Relaxed structures from a DFT study of interstitial H in amorphous In-Sn-Zn oxide (In:Sn:Zn = 4:1:1)

They can include metastable forms and reference structures, such as a clean host or a free molecule. Learned potentials proposed many of the starting structures, and made any amorphous part.

A periodic cell (HIn40O90Sn10Zn10, charge +1), relaxed in r2SCAN:
151
Lattice="12.4698 0 0 0 12.4698 0 0 0 12.4698" pbc="T T T"
In 8.761 2.314 0.056
O 3.467 0.917 0.217
O 1.881 7.144 0.288
In 5.697 1.275 0.418
O 12.253 9.047 0.491
In 3.827 6.134 0.573
O 7.734 6.743 0.565
O 12.294 4.805 0.801
O 5.37 4.7 0.871
In 10.36 5.632 0.859
Zn 1.725 0.108 0.964
O 9.471 11.186 0.968
Sn 7.338 11.149 1.341
O 7.587 0.693 1.403
In 0.021 2.8 1.352
In 10.368 9.219 1.414
O 5.287 11.598 1.372
O 10.377 2.215 1.467
O 6.555 9.262 1.482
O 2.229 3.112 1.586
Sn 4.516 9.598 1.576
O 7.809 3.497 1.681
O 2.471 9.242 1.908
O 0.043 0.637 2.005
O 4.79 7.475 1.954
In 0.808 7.579 2.037
O 11.148 7.307 2.142
In 10.452 0.13 2.205
Sn 7.025 7.489 2.337
O 5.364 1.917 2.424
Sn 6.077 3.884 2.647
O 2.492 12.034 2.71
Zn 4.278 0.206 2.834
O 10.052 5.08 2.904
O 8.85 8.261 2.965
O 2.111 6.046 3.064
O 10.666 10.539 3.127
In 9.16 3.16 3.264
Sn 2.464 3.887 3.386
O 6.761 5.744 3.364
O 7.469 11.127 3.433
O 4.348 4.542 3.488
O 4.425 10.108 3.519
O 0.518 3.134 3.579
In 7.096 0.898 3.741
In 1.073 0.683 3.82
O 9.362 0.967 3.751
In 4.317 6.718 3.853
In 2.408 9.98 3.942
Sn 10.179 6.907 3.951
O 0.675 8.55 3.951
Zn 11.637 4.353 4.128
O 7.189 3.084 4.267
O 6.324 8.086 4.302
O 2.711 1.888 4.529
O 5.26 0.044 4.586
In 9.001 10.202 4.576
O 11.854 6.103 4.825
In 11.832 9.967 4.787
O 0.954 11.221 4.821
In 5.901 10.165 4.907
O 10.38 3.199 5.007
In 1.36 6.715 5.021
O 3.112 8.092 4.958
O 10.364 8.533 5.299
O 2.246 4.537 5.355
O 9.092 6.207 5.471
In 6.995 6.293 5.517
O 12.386 1.092 5.672
O 7.731 0.965 5.781
O 4.818 6.106 5.806
O 10.448 11.284 5.785
In 10.017 1.148 5.87
Sn 4.076 0.96 5.987
In 1.136 2.822 6.013
O 7.585 10.415 6.169
O 3.084 11.547 6.231
O 4.987 2.71 6.313
Zn 4.051 4.389 6.369
In 7.127 2.904 6.586
Zn 10.394 4.149 6.816
In 1.096 12.172 6.827
In 3.908 7.717 6.915
O 5.333 9.488 6.999
O 2.385 1.498 7.144
O 1.639 6.855 7.06
O 12.362 3.867 7.215
O 6.883 4.873 7.16
In 9.939 7.375 7.232
O 9.185 2.727 7.254
O 7.461 7.38 7.343
In 7.252 12.373 7.426
O 5.138 12.444 7.513
O 9.576 0.197 7.862
O 2.836 9.2 7.923
O 0.155 10.675 7.871
In 10.489 10.815 7.94
Sn 7.256 9.262 8.021
Sn 3.985 10.827 7.972
O 10.182 5.549 8.103
O 9.28 9.16 8.065
O 3.046 4.429 8.206
In 0.958 5.25 8.289
In 1.097 8.356 8.535
O 6.961 1.814 8.586
O 4.832 6.881 8.571
H 3.238 3.603 8.734
O 11.563 7.927 8.68
Sn 6.696 6.073 8.8
O 7.591 11.035 8.953
O 0.489 0.88 9.137
Zn 2.513 1.329 9.077
In 8.977 1.74 9.166
O 2.681 11.841 9.258
O 1.769 6.593 9.76
O 6.852 8.311 9.813
O 4.849 10.389 9.753
In 3.78 5.67 9.95
Zn 5.665 2.435 9.96
O 3.592 2.55 10.015
O 0.07 4.462 10.04
O 5.756 4.666 10.009
In 0.581 11.395 9.974
O 10.254 3.034 10.055
In 10.138 5.129 10.135
O 10.962 10.776 10.119
In 12.179 2.439 10.198
O 8.128 6.022 10.243
O 0.88 9.301 10.401
Zn 6.406 11.492 10.353
Zn 5.016 8.64 10.571
In 11.327 8.573 10.744
O 5.405 0.503 10.926
O 9.127 0.778 11.08
In 3.698 11.752 11.22
Zn 8.012 7.831 11.343
In 9.285 11.172 11.268
O 11.164 6.537 11.424
O 4.678 6.98 11.376
In 0.792 5.724 11.571
O 6.795 2.718 11.686
O 2.797 4.802 11.689
O 9.553 8.953 11.835
O 7.339 10.763 11.84
O 0.749 2.065 11.948
In 7.014 4.889 11.949
O 1.622 11.456 11.867
In 2.776 2.76 12.005
O 9.22 4.425 12.065
O 3.919 9.746 12.121
In 1.781 9.33 12.303

A periodic cell (HIn40O90Sn10Zn10, charge +1), relaxed in HSE06:
151
Lattice="12.4698 0 0 0 12.4698 0 0 0 12.4698" pbc="T T T"
In 8.741 2.325 0.085
O 3.473 0.925 0.207
O 1.87 7.13 0.296
In 5.696 1.255 0.426
O 7.637 6.755 0.518
O 12.267 9.053 0.524
In 3.836 6.144 0.565
O 12.299 4.763 0.761
Zn 1.706 0.124 0.947
O 5.375 4.714 0.874
In 10.4 5.594 0.852
O 9.483 11.192 0.989
O 7.582 0.682 1.404
In 0.024 2.793 1.399
In 10.372 9.206 1.415
Sn 7.341 11.146 1.355
O 5.298 11.592 1.389
O 10.37 2.215 1.481
O 6.543 9.27 1.493
O 2.23 3.114 1.606
Sn 4.514 9.606 1.579
O 7.81 3.493 1.697
O 2.481 9.231 1.906
O 0.026 0.639 2.047
O 4.777 7.478 1.958
In 0.806 7.58 2.036
O 11.156 7.284 2.122
In 10.441 0.14 2.225
Sn 7.009 7.479 2.313
O 5.375 1.925 2.415
Sn 6.073 3.889 2.639
O 2.488 12.028 2.686
Zn 4.27 0.215 2.838
O 10.052 5.076 2.895
O 8.849 8.206 2.898
O 2.086 6.043 3.086
O 10.646 10.533 3.129
In 9.15 3.165 3.275
Sn 2.456 3.915 3.385
O 6.752 5.747 3.354
O 7.476 11.126 3.436
O 4.341 4.551 3.467
O 4.416 10.102 3.525
O 0.523 3.172 3.59
In 1.096 0.647 3.823
In 7.079 0.907 3.754
O 9.341 0.964 3.76
In 4.319 6.715 3.853
Sn 10.167 6.911 3.924
O 0.676 8.545 3.944
In 2.404 9.948 3.928
Zn 11.622 4.364 4.164
O 7.179 3.082 4.261
O 6.324 8.081 4.282
O 2.707 1.861 4.536
O 5.249 0.059 4.586
In 9.008 10.248 4.603
O 11.839 6.133 4.811
In 11.827 9.965 4.758
O 0.967 11.186 4.816
In 5.903 10.141 4.889
O 10.365 3.187 5.006
In 1.347 6.713 5.029
O 3.107 8.072 4.957
O 10.349 8.552 5.253
O 2.27 4.516 5.354
O 9.084 6.248 5.454
In 6.996 6.305 5.507
O 12.407 1.079 5.651
O 7.717 0.972 5.795
O 4.826 6.115 5.8
O 10.463 11.291 5.787
In 9.993 1.153 5.872
Sn 4.069 0.956 5.994
In 1.149 2.802 5.986
O 7.561 10.417 6.149
O 3.077 11.557 6.248
O 4.992 2.694 6.318
Zn 4.065 4.384 6.361
In 7.123 2.91 6.595
In 1.101 12.168 6.805
Zn 10.414 4.137 6.853
In 3.909 7.72 6.911
O 5.321 9.492 6.994
O 2.374 1.494 7.147
O 12.393 3.906 7.14
O 1.637 6.834 7.062
O 6.889 4.881 7.154
In 9.953 7.393 7.206
O 9.177 2.73 7.251
O 7.441 7.387 7.334
In 7.224 12.389 7.433
O 5.122 12.44 7.513
O 9.572 0.203 7.862
O 2.822 9.194 7.912
O 0.14 10.748 7.892
In 10.488 10.825 7.948
O 9.27 9.178 7.997
Sn 7.251 9.266 7.994
Sn 3.971 10.824 7.973
O 10.223 5.587 8.098
O 3.082 4.413 8.226
In 1.007 5.2 8.283
O 6.98 1.812 8.6
O 4.829 6.875 8.563
In 1.117 8.309 8.567
O 11.561 8.007 8.659
H 3.264 3.591 8.753
Sn 6.696 6.085 8.786
O 7.553 11.03 8.916
Zn 2.49 1.331 9.083
O 0.492 0.904 9.227
In 8.997 1.747 9.164
O 2.684 11.838 9.265
O 1.777 6.571 9.751
O 6.853 8.33 9.791
O 4.821 10.38 9.751
Zn 5.663 2.368 9.986
O 3.601 2.526 10.038
O 10.277 3.077 9.992
O 0.174 4.405 10.037
O 5.779 4.709 10.025
In 3.795 5.661 9.953
In 0.582 11.393 9.971
In 10.109 5.153 10.121
O 10.953 10.786 10.13
O 8.135 6.042 10.209
In 12.162 2.432 10.291
O 0.871 9.292 10.413
Zn 6.404 11.417 10.371
Zn 5.005 8.627 10.533
In 11.325 8.573 10.735
O 5.423 0.454 10.954
O 9.189 0.826 11.095
In 3.686 11.756 11.219
Zn 8.012 7.849 11.334
In 9.33 11.221 11.315
O 11.187 6.518 11.392
O 4.624 6.999 11.362
In 0.811 5.707 11.558
O 6.781 2.713 11.706
O 2.818 4.798 11.696
O 9.579 8.946 11.843
In 6.999 4.894 11.936
O 7.395 10.778 11.856
O 1.618 11.449 11.862
O 0.752 2.043 12.014
In 2.769 2.763 12.021
O 9.207 4.438 12.063
O 3.907 9.769 12.14
In 1.777 9.333 12.312

A periodic cell (HIn40O90Sn10Zn10, charge +1), relaxed in r2SCAN:
151
Lattice="12.4698 0 0 0 12.4698 0 0 0 12.4698" pbc="T T T"
O 1.879 7.113 0.33
O 12.322 9.285 0.259
O 3.6 1.063 0.44
In 5.803 1.377 0.384
In 3.878 6.165 0.41
O 7.885 6.842 0.717
In 10.148 5.962 0.802
O 12.255 5.148 0.946
O 9.5 11.338 0.927
O 5.216 4.587 0.983
Zn 1.702 0.009 1.052
O 5.329 11.496 1.344
O 7.596 0.715 1.369
O 10.372 2.372 1.371
Sn 4.615 9.522 1.437
In 10.614 9.483 1.364
Sn 7.386 11.181 1.357
In 12.456 3.041 1.452
O 6.712 9.197 1.456
O 2.204 3.421 1.632
O 7.733 3.509 1.584
O 2.616 9.639 1.675
O 4.852 7.41 1.941
O 0.055 0.726 2.02
In 0.657 6.951 2.103
O 11.059 7.533 2.053
In 10.475 0.26 2.152
O 5.431 1.881 2.444
Sn 7.074 7.478 2.495
Zn 4.325 0.244 2.695
Sn 6.064 3.838 2.696
O 9.69 5.324 2.766
O 2.505 12.204 2.805
In 9.172 3.282 3.123
O 2.292 6.002 3.121
O 10.682 10.62 3.119
O 8.791 8.266 3.31
O 6.756 5.698 3.433
O 7.533 11.125 3.419
Sn 2.455 3.918 3.505
O 4.453 9.871 3.467
O 0.506 3.136 3.572
In 7.176 0.88 3.73
O 9.425 1.028 3.72
O 4.406 4.408 3.749
In 2.428 10.118 3.732
O 0.859 8.576 3.753
In 1.033 0.88 3.879
In 4.364 6.711 3.886
Sn 10.232 6.891 3.907
O 12.104 6.052 4.101
O 7.231 3.031 4.233
O 6.294 8.034 4.374
O 5.285 12.449 4.519
In 9.047 10.138 4.627
O 2.717 2.002 4.652
Zn 11.801 4.231 4.659
In 11.939 9.936 4.653
O 0.96 11.3 4.734
In 5.898 10.238 4.845
O 10.182 3.29 4.918
In 1.358 6.797 5.096
O 3.139 7.88 5.144
O 10.639 8.428 5.246
O 2.307 4.633 5.462
In 7.16 6.332 5.534
O 9.322 6.177 5.636
O 7.826 0.872 5.772
O 12.436 1.199 5.781
Zn 4.304 4.212 5.833
O 10.541 11.144 5.8
In 10.108 1.177 5.859
O 5.001 5.996 5.879
Sn 4.141 0.81 6.003
O 7.572 10.415 6.15
O 3.135 11.426 6.165
O 5.059 2.563 6.312
In 1.374 2.911 6.371
In 7.192 2.743 6.54
O 12.144 4.064 6.627
Zn 9.978 4.372 6.677
In 1.149 12.116 6.736
O 5.321 9.482 6.785
O 0.379 7.018 6.917
In 4.259 7.676 6.93
O 7.226 4.75 6.986
O 2.472 1.297 7.189
In 10.421 7.454 7.19
O 9.3 2.699 7.293
In 7.362 12.233 7.437
O 6.892 7.309 7.485
O 5.223 12.276 7.493
O 9.649 0.104 7.83
O 2.881 8.986 7.829
O 9.157 9.014 7.76
O 0.238 10.728 7.888
Sn 4.009 10.665 7.926
In 10.526 10.646 7.961
Sn 7.178 9.205 8.101
In 0.268 5.26 8.232
O 10.483 5.611 8.198
O 2.007 3.866 8.316
O 7.034 1.693 8.514
In 1.061 8.379 8.47
Sn 6.365 5.599 8.593
O 4.59 6.709 8.791
O 11.454 8.422 8.764
Zn 2.282 1.969 8.988
In 9.039 1.641 9.133
O 7.729 10.944 9.064
O 5.166 4.101 9.16
O 2.818 11.645 9.237
O 0.543 1.007 9.328
O 5.311 9.795 9.327
In 3.319 5.107 9.483
O 1.542 6.479 9.52
Zn 5.705 2.286 9.858
In 0.692 11.415 9.932
O 7.772 5.61 9.995
H 7.602 7.295 10.029
O 12.222 4.468 10.15
O 7.265 8.226 10.113
O 11.011 10.895 10.12
In 9.959 5.127 10.173
O 10.077 2.965 10.317
O 1.032 9.323 10.344
O 3.56 2.094 10.359
In 12.062 2.429 10.443
Zn 6.263 11.155 10.389
Zn 5.084 8.145 10.493
In 11.389 8.732 10.846
O 5.58 0.356 10.947
In 3.539 0.012 11.023
O 8.943 0.764 11.074
In 9.267 11.213 11.202
O 5.329 6.436 11.421
O 11.083 6.648 11.358
O 2.732 4.843 11.504
In 0.699 5.801 11.499
O 6.723 2.869 11.571
O 1.775 11.581 11.837
O 7.359 10.585 11.873
Zn 7.758 8.514 12.038
O 4.119 9.125 11.965
O 9.622 9.104 11.955
O 0.748 2.272 12.115
O 9.102 4.629 12.066
In 6.903 5.064 12.068
In 2.812 2.879 12.214
In 1.916 9.314 12.232
In 8.777 2.476 12.354

A periodic cell (HIn40O90Sn10Zn10, charge +1), relaxed in HSE06:
151
Lattice="12.4698 0 0 0 12.4698 0 0 0 12.4698" pbc="T T T"
O 12.322 9.313 0.232
O 1.871 7.101 0.346
O 3.618 1.081 0.433
In 5.811 1.39 0.381
In 3.897 6.18 0.392
O 7.89 6.849 0.726
In 10.153 5.965 0.803
O 12.252 5.146 0.943
O 5.26 4.628 0.985
O 9.502 11.344 0.962
Zn 1.678 12.454 1.051
O 7.564 0.69 1.384
O 10.371 2.373 1.379
Sn 4.607 9.505 1.448
In 10.647 9.483 1.367
Sn 7.368 11.17 1.367
O 5.318 11.459 1.352
In 12.45 3.047 1.463
O 6.708 9.187 1.456
O 2.202 3.418 1.639
O 7.748 3.491 1.593
O 2.616 9.673 1.652
O 0.037 0.713 2.034
O 4.838 7.407 1.951
In 0.65 6.908 2.115
O 11.067 7.531 2.057
In 10.466 0.267 2.171
O 5.432 1.899 2.428
Sn 7.077 7.474 2.499
Zn 4.318 0.258 2.673
Sn 6.076 3.847 2.687
O 9.71 5.322 2.761
O 2.494 12.214 2.798
In 9.167 3.289 3.129
O 2.273 5.985 3.14
O 10.68 10.593 3.125
O 8.785 8.244 3.34
O 6.773 5.698 3.428
O 7.526 11.117 3.419
Sn 2.459 3.909 3.505
O 4.423 9.85 3.478
O 0.511 3.134 3.562
In 7.164 0.882 3.728
O 9.42 1.027 3.73
O 4.407 4.41 3.725
In 2.404 10.138 3.691
O 0.87 8.577 3.755
In 1.029 0.88 3.876
In 4.359 6.705 3.889
Sn 10.23 6.88 3.915
O 12.099 6.05 4.11
O 7.224 3.025 4.222
O 6.284 8.025 4.36
O 5.272 12.449 4.51
O 2.712 1.988 4.643
In 9.04 10.129 4.619
Zn 11.818 4.221 4.669
In 11.934 9.917 4.653
O 0.95 11.29 4.723
In 5.882 10.224 4.837
O 10.185 3.296 4.91
In 1.351 6.798 5.096
O 3.137 7.83 5.162
O 10.672 8.386 5.254
O 2.312 4.599 5.452
In 7.152 6.334 5.534
O 9.305 6.179 5.637
O 7.81 0.884 5.766
O 12.429 1.194 5.763
Zn 4.313 4.209 5.81
O 10.532 11.084 5.801
In 10.089 1.217 5.854
O 5.011 5.999 5.864
Sn 4.132 0.801 5.998
O 7.56 10.396 6.131
O 3.123 11.438 6.185
O 5.052 2.547 6.302
In 1.38 2.906 6.368
In 7.174 2.743 6.547
O 12.154 4.05 6.638
Zn 9.973 4.384 6.679
In 1.142 12.116 6.712
O 5.313 9.48 6.784
O 0.425 6.993 6.937
In 4.26 7.676 6.927
O 7.191 4.749 6.986
O 2.457 1.298 7.179
In 10.423 7.467 7.2
O 9.274 2.712 7.278
In 7.347 12.231 7.407
O 6.89 7.315 7.488
O 5.217 12.268 7.471
O 9.653 0.124 7.8
O 2.883 8.986 7.833
O 9.163 9.02 7.776
Sn 4.007 10.664 7.929
O 0.218 10.787 7.901
In 10.518 10.667 7.959
Sn 7.18 9.209 8.087
In 0.278 5.25 8.235
O 10.495 5.627 8.199
O 2.013 3.872 8.319
O 7.043 1.68 8.513
In 1.086 8.344 8.496
Sn 6.361 5.604 8.593
O 4.582 6.681 8.764
O 11.482 8.422 8.76
Zn 2.27 1.965 8.985
O 7.706 10.95 9.013
In 9.043 1.639 9.118
O 5.178 4.107 9.178
O 2.836 11.646 9.247
O 5.311 9.802 9.324
O 0.54 1.019 9.38
In 3.326 5.09 9.491
O 1.55 6.463 9.539
Zn 5.72 2.292 9.868
In 0.701 11.418 9.925
O 7.772 5.623 9.983
H 7.59 7.308 10.027
O 7.265 8.236 10.116
O 10.998 10.896 10.119
O 12.227 4.478 10.154
In 9.964 5.141 10.167
O 10.079 2.986 10.268
O 1.037 9.329 10.342
O 3.538 2.1 10.37
Zn 6.291 11.166 10.38
In 12.051 2.448 10.453
Zn 5.091 8.155 10.491
In 11.389 8.743 10.835
In 3.537 0.034 11.023
O 5.574 0.355 10.958
O 8.996 0.793 11.081
In 9.311 11.248 11.266
O 5.334 6.43 11.402
O 11.084 6.655 11.36
O 2.744 4.842 11.514
In 0.704 5.801 11.503
O 6.738 2.874 11.587
O 1.785 11.585 11.826
O 7.394 10.611 11.878
Zn 7.787 8.526 12.037
O 4.108 9.067 11.995
O 9.646 9.123 11.974
O 0.723 2.302 12.129
O 9.107 4.641 12.058
In 6.909 5.082 12.056
In 2.786 2.876 12.219
In 1.914 9.302 12.228
In 8.786 2.5 12.356

A periodic cell (HIn40O90Sn10Zn10, charge +1), relaxed in r2SCAN:
151
Lattice="12.4698 0 0 0 12.4698 0 0 0 12.4698" pbc="T T T"
O 3.507 0.92 0.229
O 1.757 7.214 0.3
O 12.055 9.425 0.254
In 5.729 1.318 0.379
In 3.707 6.12 0.603
O 7.763 6.738 0.585
In 10.329 5.784 0.791
O 5.282 4.692 0.922
O 12.375 5.038 0.913
O 9.423 11.23 0.923
Zn 1.731 0.137 1.016
Sn 7.33 11.175 1.324
O 7.577 0.725 1.402
O 10.371 2.265 1.386
In 0.002 2.928 1.399
In 10.328 9.293 1.37
O 5.282 11.593 1.448
O 6.593 9.268 1.473
O 2.276 3.119 1.589
O 7.749 3.546 1.569
Sn 4.546 9.612 1.581
O 2.542 9.49 1.839
O 4.829 7.478 1.94
O 0.047 0.696 2.021
O 11.129 7.431 2.003
In 0.705 6.891 2.134
In 10.494 0.124 2.156
O 5.344 1.952 2.365
Sn 7.044 7.505 2.357
Sn 6.08 3.861 2.668
O 9.75 5.245 2.737
O 2.518 5.908 2.709
Zn 4.291 0.324 2.782
O 2.497 12.211 2.81
O 8.858 8.257 3.02
In 9.19 3.216 3.103
O 10.666 10.547 3.079
Sn 2.507 3.874 3.38
O 6.755 5.742 3.374
O 7.51 11.117 3.417
O 0.54 3.125 3.498
O 4.404 9.904 3.599
In 7.186 0.867 3.71
O 9.446 0.959 3.712
O 4.438 4.384 3.731
Sn 10.24 6.841 3.843
O 0.872 8.528 3.849
In 2.388 10.16 3.839
In 1.026 0.897 3.878
In 4.403 6.726 3.88
O 12.175 6.03 4.051
O 7.234 3.032 4.2
O 6.392 8.075 4.333
O 5.289 0.036 4.531
Zn 11.852 4.195 4.61
In 11.918 9.891 4.632
In 9.05 10.146 4.568
O 2.736 2.024 4.653
O 0.891 11.323 4.746
O 10.228 3.258 4.879
In 5.924 10.197 4.881
In 1.347 6.794 5.168
O 3.152 7.819 5.192
O 10.543 8.399 5.159
O 2.264 4.716 5.255
In 7.177 6.266 5.51
O 9.341 6.119 5.569
O 7.805 0.929 5.745
In 10.112 1.203 5.829
O 12.433 1.242 5.768
Zn 4.258 4.274 5.817
O 5.035 6.024 5.816
O 10.553 11.089 5.777
Sn 4.123 0.871 5.987
O 7.59 10.394 6.12
O 3.091 11.442 6.167
O 5.025 2.64 6.371
In 1.429 2.974 6.38
In 7.174 2.788 6.582
O 12.171 4.116 6.586
Zn 10.048 4.351 6.663
In 1.077 12.155 6.754
O 0.315 7.105 6.912
In 4.27 7.644 7.016
O 5.37 9.493 7.035
O 7.207 4.775 7.117
O 2.459 1.322 7.175
In 10.475 7.437 7.159
O 9.29 2.708 7.258
In 7.338 12.241 7.346
O 6.969 7.297 7.378
O 5.193 12.328 7.442
O 9.652 0.096 7.745
O 9.219 9.001 7.736
O 2.908 9.017 7.891
In 10.541 10.65 7.938
O 0.238 10.712 7.903
O 2.144 4.151 8
Sn 7.263 9.165 8.033
Sn 3.936 10.769 7.959
In 0.343 5.317 8.205
O 10.489 5.604 8.182
O 7.045 1.655 8.522
In 1.074 8.404 8.546
O 4.571 6.466 8.721
Sn 6.534 5.802 8.753
O 11.457 8.394 8.787
O 7.696 10.945 8.95
Zn 2.475 1.378 9.105
In 9.07 1.595 9.087
O 0.484 0.946 9.226
O 2.683 11.848 9.249
In 3.462 4.716 9.48
O 1.507 6.53 9.529
O 5.572 4.294 9.693
O 4.874 10.468 9.723
Zn 5.773 2.334 9.905
O 6.811 8.325 9.853
In 0.591 11.414 9.993
O 3.515 2.577 10.102
O 12.299 4.443 10.094
O 10.929 10.863 10.097
O 10.121 2.932 10.209
In 10.046 5.083 10.167
O 7.917 5.841 10.246
Zn 6.439 11.6 10.233
In 12.102 2.414 10.331
O 0.996 9.343 10.422
H 4.564 6.707 10.602
In 11.332 8.711 10.842
Zn 5.181 8.864 10.797
O 5.405 0.562 10.882
O 9.006 0.682 11.015
In 9.19 11.095 11.211
In 3.699 11.76 11.21
Zn 7.956 7.759 11.318
In 0.764 5.826 11.428
O 11.112 6.605 11.373
O 4.839 7.024 11.481
O 6.848 2.754 11.646
O 2.752 4.857 11.559
O 9.423 8.952 11.803
O 7.21 10.819 11.819
O 1.645 11.528 11.895
O 0.719 2.171 12.043
In 2.773 2.782 12.068
O 9.271 4.463 12.084
O 3.978 9.756 12.102
In 7.079 4.842 12.181
In 8.832 2.302 12.371
In 1.67 9.388 12.421

A periodic cell (HIn40O90Sn10Zn10, charge +1), relaxed in HSE06:
151
Lattice="12.4698 0 0 0 12.4698 0 0 0 12.4698" pbc="T T T"
O 3.49 0.914 0.201
O 12.059 9.424 0.243
O 1.753 7.212 0.308
In 5.722 1.307 0.371
In 3.71 6.125 0.596
O 7.748 6.756 0.583
In 10.356 5.785 0.781
O 5.311 4.742 0.913
O 12.379 5.042 0.906
Zn 1.725 0.134 1.011
O 9.431 11.25 0.974
O 10.357 2.272 1.423
In 12.459 2.934 1.417
In 10.355 9.3 1.377
Sn 7.329 11.18 1.356
O 7.541 0.725 1.461
O 6.59 9.273 1.487
O 5.288 11.586 1.464
O 2.262 3.124 1.592
O 7.756 3.569 1.56
Sn 4.549 9.62 1.584
O 2.548 9.527 1.814
O 0.038 0.7 2.04
O 11.139 7.433 2.003
O 4.818 7.488 1.951
In 0.703 6.856 2.132
In 10.503 0.127 2.201
O 5.267 2.016 2.281
Sn 7.038 7.502 2.359
Sn 6.073 3.86 2.643
O 9.77 5.248 2.718
O 2.517 5.895 2.695
Zn 4.296 0.361 2.774
O 2.495 12.237 2.809
O 8.851 8.234 3.027
In 9.177 3.236 3.109
O 10.673 10.527 3.093
Sn 2.51 3.874 3.375
O 6.755 5.739 3.366
O 7.522 11.101 3.433
O 0.545 3.133 3.494
O 4.386 9.905 3.609
In 7.211 0.845 3.74
O 4.437 4.391 3.714
O 9.465 0.946 3.755
Sn 10.237 6.837 3.832
In 2.372 10.206 3.787
In 1.029 0.914 3.88
In 4.41 6.711 3.885
O 0.905 8.543 3.863
O 12.179 6.041 4.049
O 7.222 2.994 4.146
O 6.381 8.059 4.325
O 5.285 0.07 4.516
Zn 11.864 4.199 4.62
In 11.931 9.874 4.633
In 9.064 10.128 4.584
O 2.735 2.029 4.652
O 0.887 11.33 4.732
O 10.223 3.282 4.87
In 5.925 10.154 4.87
O 10.566 8.37 5.145
O 2.263 4.706 5.241
In 1.339 6.801 5.173
O 3.165 7.742 5.223
O 9.326 6.13 5.549
In 7.179 6.272 5.512
O 7.798 0.937 5.764
In 10.116 1.245 5.839
O 12.429 1.244 5.759
Zn 4.273 4.264 5.79
O 5.063 6.012 5.82
O 10.567 11.013 5.796
Sn 4.121 0.865 5.987
O 7.575 10.376 6.097
O 3.084 11.458 6.182
O 5.03 2.624 6.363
In 1.442 2.99 6.382
In 7.164 2.764 6.619
O 12.182 4.116 6.595
Zn 10.035 4.363 6.67
In 1.075 12.16 6.731
O 0.316 7.108 6.916
In 4.271 7.617 7.036
O 5.373 9.464 7.05
O 7.229 4.755 7.093
O 2.449 1.331 7.163
O 9.287 2.704 7.247
In 10.483 7.452 7.151
In 7.334 12.216 7.329
O 6.97 7.271 7.41
O 5.192 12.31 7.421
O 9.674 0.092 7.728
O 9.205 8.995 7.718
O 2.908 9.009 7.889
In 10.543 10.638 7.947
O 0.237 10.759 7.912
O 2.144 4.174 7.999
Sn 7.26 9.144 8.049
Sn 3.933 10.761 7.952
In 0.343 5.324 8.209
O 10.488 5.632 8.178
O 7.083 1.613 8.526
In 1.069 8.416 8.547
Sn 6.53 5.739 8.727
O 4.583 6.429 8.731
O 11.45 8.45 8.766
O 7.672 10.939 8.916
Zn 2.45 1.362 9.099
In 9.1 1.575 9.077
O 2.687 11.842 9.247
O 0.472 0.958 9.279
In 3.48 4.648 9.477
O 1.45 6.564 9.53
O 5.557 4.2 9.566
O 4.849 10.461 9.718
Zn 5.816 2.286 9.917
O 6.827 8.381 9.89
In 0.588 11.421 9.991
O 3.465 2.556 10.128
O 10.132 2.97 10.122
O 12.308 4.456 10.097
O 10.922 10.871 10.105
In 10.038 5.097 10.155
O 7.872 5.799 10.24
Zn 6.436 11.534 10.25
In 12.088 2.438 10.345
O 0.984 9.352 10.418
H 4.529 6.684 10.581
In 11.328 8.721 10.835
Zn 5.132 8.842 10.77
O 5.42 0.535 10.894
O 9.109 0.733 11.046
In 3.687 11.761 11.201
In 9.247 11.148 11.281
In 0.773 5.836 11.416
O 11.1 6.613 11.362
Zn 7.945 7.813 11.354
O 2.757 4.855 11.548
O 4.785 7.026 11.453
O 6.854 2.756 11.663
O 9.444 8.982 11.83
O 7.273 10.883 11.851
O 1.638 11.519 11.887
O 0.681 2.197 12.063
In 2.736 2.777 12.077
O 9.296 4.464 12.075
O 3.988 9.772 12.11
In 7.115 4.849 12.206
In 8.828 2.319 12.401
In 1.665 9.387 12.411
